DFT results

When tetragonal ordered CaRh2In0.5Ga1.5 [P-4m2] is calculated with HSE06, the density of states within about 0.4 eV of the Fermi level is 0.325 states/eV per atom.
When trigonal La2Ir6Zn [P-3m1] is calculated with r2SCAN, the density of states within about 0.4 eV of the Fermi level is 0.785 states/eV per atom.
We ran OFR2 on a neutral bismuth interstitial (Bi_i) in cubic AuBiAs [P213] (24-site supercell) and found that its density of states within about 0.4 eV of the Fermi level is 0.388 states/eV per atom.
When tetragonal Ta2TiO6 [P42/mnm] is calculated with PBEsol, the density of states within about 0.4 eV of the Fermi level is 0.519 states/eV per atom, the spin polarisation near the Fermi level is 13.20 % and the largest spin moment on one atom is 0.390 μB.
When tantalum incorporated on the titanium sublattice (Ta_Ti) in monoclinic ordered Zr0.5Ti0.5Se2 [P2/m] (1 in every 4 substituted) is calculated with HSE06+D3(BJ), the density of states within about 0.4 eV of the Fermi level is 0.258 states/eV per atom.
We ran HISS on bismuth incorporated on the niobium sublattice (Bi_Nb) (site 2 of 2) in orthorhombic diniobium carbide [Pnma] (1 in every 16 substituted) and found that its density of states within about 0.4 eV of the Fermi level is 0.267 states/eV per atom.
We ran HSE12s on a neutral vacancy on the strontium sublattice (V_Sr) (next to 12 Rh and 4 Sr) in monoclinic ordered Sr0.75Ca0.25Rh2 [Cm] (36-site supercell) (remark: doubtful: the average over energy may be far from the value at the Fermi level itself, and can even change the other way) and found that its density of states within about 0.4 eV of the Fermi level is 0.559 states/eV per atom.
We ran PBEsol on tetragonal FeCoGa2 [P4/mmm] and found that its density of states within about 0.4 eV of the Fermi level is 0.858 states/eV per atom, its spin polarisation near the Fermi level is -21.99 % and its largest spin moment on one atom is 0.406 μB.
When CuAl2O4 [Fd-3m] is calculated with AM05, the density of states within about 0.4 eV of the Fermi level is 0.497 states/eV per atom, the spin polarisation near the Fermi level is -65.41 % and the largest spin moment on one atom is 0.630 μB.
We ran PBEsol on O substituting for N (site 3 of 3) in Ga2NAs [Pm] (1 in 6) and found that its density of states within about 0.4 eV of the Fermi level is 0.142 states/eV per atom.
We ran HSE06 on a neutral vacancy on the niobium sublattice (V_Nb) (next to 3 Nb and 5 W) in cubic Nb11W5 [Pm-3m] (32-site supercell) and found that its density of states within about 0.4 eV of the Fermi level is 0.783 states/eV per atom.
When germanium incorporated on the carbon sublattice (Ge_C) (site 3 of 7) in orthorhombic Hf4Nb2TiC7 [Imm2] (1 in every 14 substituted) is calculated with TM, the density of states within about 0.4 eV of the Fermi level is 0.269 states/eV per atom.
When mercury incorporated on the silver sublattice (Hg_Ag) in orthorhombic AgS2 [Fmmm] (1 in every 10 substituted) is calculated with rVV10, the density of states within about 0.4 eV of the Fermi level is 0.246 states/eV per atom.
When mercury incorporated on the gallium sublattice (Hg_Ga) in tetragonal LaAuGa2Al4 [P4/mmm] (1 in every 8 substituted) is calculated with HSE06, the density of states within about 0.4 eV of the Fermi level is 0.197 states/eV per atom.
We ran r2SCAN on neutral antisite copper on the yttrium sublattice (Cu_Y) in rhombohedral Y2CuSe [R-3m] (28-site supercell) and found that its density of states within about 0.4 eV of the Fermi level is 0.668 states/eV per atom.
We ran r2SCAN+SOC on aluminum incorporated on the indium sublattice (Al_In) (next to 2 Ir) in orthorhombic BaIrIn4 [Pmma] (1 in every 16 substituted) and found that its density of states within about 0.4 eV of the Fermi level is 0.344 states/eV per atom.
We ran HSE06 on Sb substituting for Sn in Ru4Zn2SnGe [P4/mmm] (1 in 4) and found that its density of states within about 0.4 eV of the Fermi level is 0.619 states/eV per atom.
We ran PBEsol on oxygen incorporated on the nitrogen sublattice (O_N) (next to 1 B) in tetragonal La2YNi2B2N3 [I4/mmm] (1 in every 15 substituted) and found that its density of states within about 0.4 eV of the Fermi level is 0.406 states/eV per atom.
We ran PBEsol on trigonal Nb3WCN3 [P3m1] and found that its density of states within about 0.4 eV of the Fermi level is 0.181 states/eV per atom.
We ran LDA on neutral antisite sulfur on the tungsten sublattice (S_W) in trigonal TaWS2Se2 [P3m1] (24-site supercell) and found that its density of states within about 0.4 eV of the Fermi level is 0.527 states/eV per atom.
When aluminum incorporated on the germanium sublattice (Al_Ge) (site 5 of 8) in monoclinic Sn3Ge8Si3 [Cm] (1 in every 16 substituted) is calculated with r2SCAN, the density of states within about 0.4 eV of the Fermi level is 0.124 states/eV per atom.
When tetragonal LaPd4Ge2 [P42/mnm] is calculated with r2SCAN+SOC, the density of states within about 0.4 eV of the Fermi level is 0.522 states/eV per atom.
We ran mTASK on rhenium incorporated on the nickel sublattice (Re_Ni) in L12 Ni3Fe [Pm-3m] (1 in every 24 substituted) and found that its density of states within about 0.4 eV of the Fermi level is 0.564 states/eV per atom, its spin polarisation near the Fermi level is -37.40 % and its largest spin moment on one atom is 3.356 μB.
We ran HSE06 on bismuth incorporated on the tantalum sublattice (Bi_Ta) (site 4 of 4) in a sheet of Ta4WSe10 (1 in every 8 substituted) and found that its density of states within about 0.4 eV of the Fermi level is 0.275 states/eV per atom.
We ran N12 on Lu substituting for Y in Y2RuNi [P4/mmm] (1 in 16) and found that its density of states within about 0.4 eV of the Fermi level is 0.476 states/eV per atom.
We ran HSE06 on iodine incorporated on the tellurium sublattice (I_Te) (site 2 of 2) in rhombohedral La8Bi3Te4Se [R-3m] (1 in every 8 substituted) and found that its density of states within about 0.4 eV of the Fermi level is 0.438 states/eV per atom.
When a neutral vacancy on the iridium sublattice (V_Ir) (next to 11 Ir and 1 Pt) in tetragonal Ir8Pt [I4/mmm] (27-site supercell) is calculated with vdW-DF2, the density of states within about 0.4 eV of the Fermi level is 1.058 states/eV per atom.
We ran PBEsol on a neutral Fe-on-Co antisite in FeCo2Ga [P4/mmm] (32-atom cell) and found that its density of states within about 0.4 eV of the Fermi level is 0.654 states/eV per atom, its spin polarisation near the Fermi level is -13.51 %, its net spin moment of the cell is 38.61 μB and its largest spin moment on one atom is 2.756 μB.
We ran r2SCAN on neutral antisite strontium on the titanium sublattice (Sr_Ti) in trigonal Sr3TaTi2O9 [P-3m1] (45-site supercell) and found that its density of states within about 0.4 eV of the Fermi level is 0.146 states/eV per atom.
We ran LAK on gallium incorporated on the tin sublattice (Ga_Sn) (site 2 of 4) in monoclinic Sn4Si3Ge5 [Cm] (dopant: Ga, 6.25%) and found that its density of states within about 0.4 eV of the Fermi level is 0.089 states/eV per atom.
We ran HSE06 on silicon incorporated on the arsenic sublattice (Si_As) (next to 4 Al) in trigonal ordered Ga0.5Al1.5NAs [P3m1] (1 in every 8 substituted) and found that its density of states within about 0.4 eV of the Fermi level is 0.096 states/eV per atom.
When a neutral vacancy on the indium sublattice (V_In) in tetragonal Pt6AgIn [P4/mmm] (32-site supercell) is calculated with r2SCAN, the density of states within about 0.4 eV of the Fermi level is 0.799 states/eV per atom.